First-principles data

HSE06 hybrid DFT predicts that In on Sn's site next to Nb on Sn's site in rutile SnO2 (space group P42/mnm) (charge +1, spin 1/2, about Cs symmetry, nucleus: Sn with 6 O at 2.06 to 2.08 Å, 3.7 Å from the atom with the most spin) (remark: the isotropic part lacks core polarization) has a principal ¹¹⁹Sn hyperfine value (smallest in size) of 11.0 MHz, a principal ¹¹⁹Sn hyperfine value (middle in size) of 12.2 MHz and a principal ¹¹⁹Sn hyperfine value (largest in size) of 12.6 MHz.
HSE06 hybrid DFT gives the Hf_Si–Sn_Si pair in alpha-quartz SiO₂ (space group P3₂21) (charge -1, spin 1/2, about C1 symmetry, nucleus: Sn with 4 O at 1.99 to 2.06 Å, part of the defect and with the most spin) (remark: a lower, rearranged state exists; the isotropic part lacks core polarization) a principal ¹¹⁹Sn hyperfine value (smallest in size) of -14008 MHz, a principal ¹¹⁹Sn hyperfine value (middle in size) of -14055 MHz and a principal ¹¹⁹Sn hyperfine value (largest in size) of -14702 MHz.
HSE06 hybrid DFT predicts that the Sn_In–V_P pair in InP (charge +1, spin 1/2, about Cs symmetry, nucleus: Sn with 3 P at 2.61 Å, part of the defect, 3.85 Å from the atom with the most spin) (remark: this charge is never the stable one; the isotropic part lacks core polarization) has a principal ¹¹⁹Sn hyperfine value (smallest in size) of -5017 MHz, a principal ¹¹⁹Sn hyperfine value (middle in size) of -5022 MHz and a principal ¹¹⁹Sn hyperfine value (largest in size) of -5158 MHz.